Simulation summary

Compound; Symmetry; Case; Theory; Remark; ΔE_sub [eV]
ScRh₂Pt; No. 123; point defect Hf_{Sc}, 1 in 8; r2SCAN+SOC; doubtful: it includes the strain energy of another functional's geometry; -0.43
Cr₆AlP; No. 200; point defect Se_{P}, 1 in 4; PBEsol; -; 2.04